[rev-vdW-DF2] RuO(cymene) adsorbed on Ru(10-15) precovered with 8.9 O per nm², 1.69 nm² cell, cymene: p-cymene (remark: the layer rearranges into a higher form than its reference, and a lower one may exist; the layer has a lower arrangement that the search missed; the search may have missed a lower arrangement of the layer): q_Bader(ads) = -0.04 e, change in work function due to adsorption = -1.05 eV, top harmonic vibrational frequency of the adsorbed species = 3114 cm-1
[rev-vdW-DF2] Rh(acac)3 adsorbed on Rh(111) precovered with 3.2 C2H5 per nm², 1.57 nm² cell, acac: acetylacetonate: q_Bader(ads) = -0.82 e, change in work function due to adsorption = -0.83 eV, top harmonic vibrational frequency of the adsorbed species = 3106 cm-1
[r2SCAN+rVV10] Si2Cl6 on GaN(0001), top Ga atoms three-quarters NH2-terminated and one-quarter NH3-terminated, coverage 0.95 per nm², intact (remark: the slab has an unscreened polarization field; at best metastable, as a reacted form is lower in r2SCAN+rVV10): total Bader charge summed over the adsorbate atoms, net of nuclear charge = -0.01 e, vacuum level shift ΔE_vac due to adsorption = -0.06 eV
[rev-vdW-DF2] Co(acac)3 adsorbed on Si-terminated CoSi2(111) precovered with 4.0 CH3 per nm², 1.49 nm² cell, acac: acetylacetonate: q_Bader(ads) = -0.05 e, change in work function due to adsorption = -0.15 eV, top harmonic vibrational frequency of the adsorbed species = 3114 cm-1
[rev-vdW-DF2] Al(CH3) adsorbed on Al/Rh-terminated RhAl(110) precovered with 5.9 Al(CH3) per nm², 1.01 nm² cell: q_Bader(ads) = 1.07 e, change in work function due to adsorption = -0.09 eV, top harmonic vibrational frequency of the adsorbed species = 3006 cm-1
[rev-vdW-DF2] TiCpCl3 adsorbed on Si-terminated C54-TiSi2(111) precovered with 17.6 Ti per nm², 1.36 nm² cell (remark: the program warned about an electronic state; an adsorbed state may be short-lived; it may split as it lands): q_Bader(ads) = -1.80 e, change in work function due to adsorption = 0.05 eV, top harmonic vibrational frequency of the adsorbed species = 3164 cm-1
[rev-vdW-DF2] Al(CH3)2Cl adsorbed on an aluminum-terminated Al3Ta(110) slab precovered with 7.2 bromine atoms per nm², 1.4 nm² cell (remark: the surface itself rearranges; the layer rearranges into a lower form than its reference; may include a further rebuilding of the surface): q_Bader(ads) = -0.02 e, change in work function due to adsorption = -0.24 eV, top harmonic vibrational frequency of the adsorbed species = 3014 cm-1
[rev-vdW-DF2] Mo(C6H6)2 adsorbed on Mo(321) already carrying 10.8 O adatoms per square nanometre, 1.67 nm² cell (remark: includes a transfer of charge that depends on the cell, and is probably overstated; an adsorbed state may be short-lived; it may split as it lands): q_Bader(ads) = 0.54 e, change in work function due to adsorption = -1.60 eV, top harmonic vibrational frequency of the adsorbed species = 3110 cm-1
[rev-vdW-DF2] atomic O on Si-terminated Mo3Si(110) with 17.7 Si per nm² preadsorbed, 1.35 nm² cell (remark: the search may have missed a lower arrangement of the layer): q_Bader(ads) = -1.61 e, change in work function due to adsorption = 0.06 eV, top harmonic vibrational frequency of the adsorbed species = 639 cm-1
[rev-vdW-DF2] adsorbed atomic Cl on Si-terminated, (112)-oriented tetragonal MoSi2 predosed with F to a coverage of 16.9 × 10¹⁴ atoms/cm², 1.24 nm² cell (remark: the surface itself rearranges; the layer rearranges into a higher form than its reference, and a lower one may exist; the layer has a lower arrangement that the search missed; may include a further rebuilding of the surface): q_Bader(ads) = -0.66 e, change in work function due to adsorption = 0.07 eV, top harmonic vibrational frequency of the adsorbed species = 349 cm-1
[rev-vdW-DF2] AlH(CH3)2 adsorbed on Al-terminated γ-TiAl(110) precovered with 4.4 N(CH3)2 per nm², 1.37 nm² cell (remark: the layer rearranges into a higher form than its reference, and a lower one may exist; an adsorbed state may be short-lived): q_Bader(ads) = -0.74 e, change in work function due to adsorption = 0.00 eV, top harmonic vibrational frequency of the adsorbed species = 2999 cm-1
[r2SCAN+rVV10] MoCl5/Ta(110), clean surface, coverage 0.81 per nm², intact (remark: at best metastable, as a reacted form is lower in r2SCAN+rVV10): total Bader charge summed over the adsorbate atoms, net of nuclear charge = -2.70 e, adsorbate-induced work function change = 0.27 eV, absolute value of the Hirshfeld magnetic moment on the adsorbate = 0.00 μB
[r2SCAN+rVV10] SiH2I2 on hydroxylated β-Ga2O3(010) with 5.8 μ1-OH and 5.8 bridging OH per nm², coverage 0.73 per nm², intact (remark: at best metastable, as a reacted form is lower in r2SCAN+rVV10): total Bader charge summed over the adsorbate atoms, net of nuclear charge = 0.05 e, vacuum level shift ΔE_vac due to adsorption = 0.03 eV
[rev-vdW-DF2] atomic O on Si-terminated NiSi2(111) with 15.6 Si per nm² preadsorbed, 1.15 nm² cell: q_Bader(ads) = -1.63 e, change in work function due to adsorption = -0.01 eV, top harmonic vibrational frequency of the adsorbed species = 761 cm-1
[r2SCAN+rVV10] CH4 adsorbed on α-quartz SiO2(0001) with 9.7 F per nm², coverage 0.70 per nm², intact: total Bader charge summed over the adsorbate atoms, net of nuclear charge = 0.01 e, vacuum level shift ΔE_vac due to adsorption = -0.04 eV
[rev-vdW-DF2] Ti(CH2)(CH3) adsorbed on Ti5Si3(0001) exposing both Si and Ti atoms (remark: the program warned about an electronic state; some starts fell apart, so it may be short-lived): q_Bader(ads) = -0.62 e, ΔΦ upon adsorption (1 adsorbate per 1.44 nm²) = -0.44 eV, top harmonic vibrational frequency of the adsorbed species = 2988 cm-1
[r2SCAN+rVV10] HfCp(NMe2)3 adsorbed on bare GaAs(110), coverage 0.74 per nm², intact: total Bader charge summed over the adsorbate atoms, net of nuclear charge = 0.10 e, vacuum level shift ΔE_vac due to adsorption = -1.17 eV
[rev-vdW-DF2] OH on Ru/Si-terminated RuSi(110) (CsCl type) with 13.4 O/nm² precoverage, 0.97 nm² cell (remark: the surface itself rearranges; the layer rearranges into a lower form than its reference; may include a further rebuilding of the surface): q_Bader(ads) = -0.77 e, change in work function due to adsorption = -0.20 eV, top harmonic vibrational frequency of the adsorbed species = 3678 cm-1
[r2SCAN+rVV10] Si2H6 adsorbate on a clean In0.5Ga0.5As(110) substrate, coverage 0.69 per nm², intact (remark: the alloy is an ordered stand-in; some Bader basins are ill defined): total Bader charge summed over the adsorbate atoms, net of nuclear charge = -0.01 e
[r2SCAN+rVV10] EtSH adsorbed on bare diamond(100), with symmetric dimers (2×1), coverage 0.99 per nm², intact (remark: a lower magnetic state wasn't used; at best metastable, as a reacted form is lower in r2SCAN+rVV10): total Bader charge summed over the adsorbate atoms, net of nuclear charge = 0.27 e, vacuum level shift ΔE_vac due to adsorption = -0.95 eV
[rev-vdW-DF2] Ni(PF3)3 on Al-terminated NiAl(100) (remark: some starts fell apart, so it may be short-lived): q_Bader(ads) = -1.39 e, ΔΦ upon adsorption (1 adsorbate per 1.49 nm²) = 0.02 eV, top harmonic vibrational frequency of the adsorbed species = 849 cm-1
[rev-vdW-DF2] cyclic adsorbate cyclo[CCCHCH(O)CH] on an Ir(100) slab: q_Bader(ads) = -0.92 e, ΔΦ upon adsorption (1 adsorbate per 1.19 nm²) = -0.60 eV, top harmonic vibrational frequency of the adsorbed species = 3079 cm-1
[r2SCAN+rVV10] adsorbed SiF4 on Si(110):H with every surface Si site bearing one H, coverage 0.80 per nm², intact: total Bader charge summed over the adsorbate atoms, net of nuclear charge = -0.03 e, vacuum level shift ΔE_vac due to adsorption = 0.02 eV
[rev-vdW-DF2] AlH3(N(CH3)3) adsorbed on Al/Sc-terminated Al3Sc(111) precovered with 7.7 Br per nm², 1.16 nm² cell (remark: an adsorbed state may be short-lived; only a state on top of the layer, and a chemisorbed one may have been missed; it may split as it lands): q_Bader(ads) = 0.01 e, change in work function due to adsorption = -0.01 eV, top harmonic vibrational frequency of the adsorbed species = 3051 cm-1
[r2SCAN+rVV10] WCl5 adsorbed on fluorinated monoclinic ZrO2(-111), with 18.0 F per nm², coverage 0.75 per nm², intact (remark: the surface is metastable, as it has a lower form; a bond of the surface opens): total Bader charge summed over the adsorbate atoms, net of nuclear charge = 0.11 e, vacuum level shift ΔE_vac due to adsorption = -0.34 eV, absolute value of the Hirshfeld magnetic moment on the adsorbate = 0.97 μB
[r2SCAN+rVV10] CoCp(CO)2 adsorbed on a free monolayer of WS2, coverage 0.72 per nm², intact: total Bader charge summed over the adsorbate atoms, net of nuclear charge = 0.00 e, vacuum level shift ΔE_vac due to adsorption = -0.40 eV
[r2SCAN+rVV10] SiH2I2 adsorbed on amorphous Al2O3 with 7.2 F per nm², coverage 0.90 per nm², intact (remark: one small patch, and a learned potential made the glass; the surface is metastable, as it has a lower form): total Bader charge summed over the adsorbate atoms, net of nuclear charge = 0.09 e, vacuum level shift ΔE_vac due to adsorption = -0.60 eV
[rev-vdW-DF2] atomic O adsorbed on Ni-terminated δ-Ni2Si(100) (axes b < a < c) precovered with 13.4 Si per nm², 1.05 nm² cell: q_Bader(ads) = -1.64 e, change in work function due to adsorption = 0.01 eV, top harmonic vibrational frequency of the adsorbed species = 774 cm-1
[r2SCAN+rVV10] AlEt3 adsorbed on bare wurtzite ZnO(10-10), coverage 0.75 per nm², intact: total Bader charge summed over the adsorbate atoms, net of nuclear charge = 0.30 e, vacuum level shift ΔE_vac due to adsorption = -0.38 eV
[r2SCAN+rVV10] SiH3(NMe2) adsorbed on amorphous Ta2O5 with 4.7 OH per nm², coverage 0.79 per nm², intact (remark: one small patch, and a learned potential made the glass; the surface is metastable, as it has a lower form): total Bader charge summed over the adsorbate atoms, net of nuclear charge = 0.11 e, vacuum level shift ΔE_vac due to adsorption = -0.24 eV
[rev-vdW-DF2] CH3C(C)(CH3)NH2 adsorbate on W(110): q_Bader(ads) = -0.94 e, ΔΦ upon adsorption (1 adsorbate per 1.14 nm²) = -0.94 eV, top harmonic vibrational frequency of the adsorbed species = 3430 cm-1
[r2SCAN+rVV10] methanol/Au(111) adsorption system with a clean substrate surface, coverage 0.86 per nm², intact (remark: the real surface's reconstruction is left out): total Bader charge summed over the adsorbate atoms, net of nuclear charge = 0.04 e, adsorbate-induced work function change = -0.49 eV